First-principles data

Al2O3 in the amorphous state, reaction Al-O + NH3 → Al-NH2 + H-O of one molecule with one Al-O bond, at one 1.91 Å bond picked as typical, with the attacked Al bonded to 5 O, and the leaving O to 4 Al at angles of 91°, 92° and 156° to the bond, before the molecule comes
functional: r²SCAN+rVV10
remark: a learned potential made the glass
partial charge of the attacked aluminum from Bader analysis: 2.50 e
Bader charge on the leaving O atom: -1.68 e